First-principles data

| Formula | Space group | Functional | Lowest optical phonon frequency at Γ (imaginary shown as negative) [1/cm] |
|---|---|---|---|
| AgCuZnSiSe4 | I-4, #82 | PET-OMAD-S (machine-learned potential) | 48.97 |